Calculated properties

DFT-r2SCAN gives orthorhombic aluminium oxide(100) (Cmc2_1) (19.4 Å thick film) an ionization potential (IP) of 8.97 eV.
HSE12 predicts that the (10-10) surface of Mg3N2 (P63/mmc) (9.0 Å film) has an ionization potential (IP) of 4.08 eV.